perovskite-phase CaTiO3 with Y occupying 3 of the Ca sites and Al occupying 3 of the Ti sites in 8 formula units (single quasirandom supercell with P1 symmetry at zero stress, pseudocubic axes a, b, c from shortest to longest) was studied in GGA-PBEsol (remark: not checked against measurements; the perovskite cell's tilts and polarity may come from its cation order; the cell is polar, so this may be a frozen ferroelectric's response; includes local shifts around the defects), where its ionic polarization from formal charges equals 3.3 μC/cm².

the gas-phase dissociation OtBu → Me2CO + CH3 (parent molecule: tert-butoxyl radical) was studied in r²SCAN-D4//ωB97X-D3(BJ) (remark: not checked against measurements), where its bond dissociation energy at 0 K equals 0.06 eV.

Within LAK + Boltzmann transport, hcp Ru(10-10) roughened by 0.25 monolayer of its own atoms on random lattice sites (mean of 2 samples, cut with its top layer 0.78 Å above the next, 92 Å² surface cell) (remark: the same calculation in r2SCAN missed its lab check) is found to have a diffuseness 1 - p of electron scattering (share of drift momentum lost, 0 if specular) of 0.848, an added resistivity times thickness per surface of a thick film (averaged over current directions) of 5.74 μΩ cm nm, an added resistivity times thickness per surface of a thick film (current along [1-210]) of 7.76 μΩ cm nm and an added resistivity times thickness per surface of a thick film (current along [0001]) of 3.72 μΩ cm nm.

Within r²SCAN+rVV10, the etch step (*Ge)2(*GeF)SiF + HF(g) → (*Ge)(*GeF)SiF2 + *GeH (HF breaking the Si-Ge back bond; Ge in place of three of the site's Si neighbours) on silicon (100) surface in the 2×1 reconstruction with one fluorine atom at each end of every dimer (1.18 nm² supercell) is found to have a Si-F distance at the transition state (a bond that the reaction forms) of 1.87 Å, a Ge-H distance at the transition state (a bond that the reaction forms) of 1.98 Å, a F-H distance at the transition state (a bond that the reaction breaks) of 1.05 Å, a Si-Ge distance at the transition state (a bond that the reaction breaks) of 2.82 Å and a lower bound on the transition state's imaginary frequency of 392 cm-1.

Within RPBE//rev-vdW-DF2, the reaction C6H6* → cyclo[CCHCHCHCHCH]* + H* on Si-terminated C54-TiSi2(111) (remark: the reactant is unbound in this method, so this means little) is found to have an activation barrier from the adsorbed reactant of 1.25 eV.

A Zn atom (bonded to 4 O; 2.35 Å from the defect) at interstitial H (charge +1; as a hydroxyl; nearest metals Ga at 2.2 Å, Zn at 2.3 Å, Zn at 2.4 Å, In at 3.1 Å and Ga at 3.1 Å) in InGaZnO4 (amorphous, low density, 4.75 g/cm³) was studied in r²SCAN (remark: such values missed their lab check; a learned potential made the glass; includes a lasting rearrangement of the glass), where its quadrupole coupling C_Q of ⁶⁷Zn equals 12.1 MHz and its field-gradient asymmetry η equals 0.87.

Within harmonic transition-state theory on RPBE//rev-vdW-DF2, the reaction N2H4* → 2 NH2* on Mo(110) precovered with 1.1 PhEt per nm² (1.75 nm² cell, PhEt: ethylbenzene) is found to have a log10 of the forward rate constant in s⁻¹ (200 °C) of 10.9, a log10 of the forward rate constant in s⁻¹ (300 °C) of 11.4, a log10 of the forward rate constant in s⁻¹ (400 °C) of 11.7 and a log10 of the backward rate constant in s⁻¹ (300 °C, per site at unit coverages) of -12.7.

An ordered monolayer of the silanetriol C6H7F9O3Si (O-H* + R-Si(OH)3 → O-Si(OH)2R* + H2O, R = 1H,1H,2H,2H-perfluorohexyl) on hydroxylated α-quartz SiO2(0001) (9.7 geminal silanols/nm²) (areal density 2.44 nm⁻², 1-molecule supercell) was studied in r²SCAN+rVV10 on rev-vdW-DF2 geometries (remark: not checked against measurements; the silanes aren't cross-linked), where its reaction energy per molecule (from the uncoated surface and the gas, negative if favourable) equals -1.00 eV.